Calculated properties

r²SCAN+rVV10 gives the reaction RuO4 → RuO4* (with its Ru=O added across a bond of the surface's Si, which opens) on F-terminated amorphous SiO2 (4.1 F nm⁻²) (1.45 nm² supercell) (remark: one patch of a glass that a learned potential made; the product is barely a minimum; the slab has a lower form) a bond distance of the new Ru-O bond in the final state of 1.99 angstrom and a bond distance of the new O-Si bond in the final state of 1.65 angstrom.
r²SCAN+rVV10 gives the reaction O-H* + Ru(EtCp)2 → O-Ru(EtCp)* + EtCpH (Ru(EtCp)2 = bis(ethylcyclopentadienyl)ruthenium) on H/O/TiN(111) with a full O layer on the next-layer N sites and an H:O ratio of 1:3, H sitting on O (0.93 nm² supercell) a bond distance of the new Ru-O bond in the final state of 2.21 angstrom.
r²SCAN+rVV10 predicts that the reaction RuO4 → RuO4 (which only trades O with the surface, and is left with no bond to it) on a-WO3 with 4.1 OH/nm² (W native oxide model) (1.46 nm² supercell) (remark: a product has no bond to the surface, and might desorb; one patch of a glass that a learned potential made) has a bond distance of the new Ru-O bond in the final state of 1.69 angstrom and a bond distance of the new O-W bond in the final state of 1.70 angstrom.